Computed values

- ordered Cu3Sn0.5Ge0.5 (space group Pmm2, #25): PET-MAD-S 1.6 (machine-learned potential) volume 13.2 Å³ per atom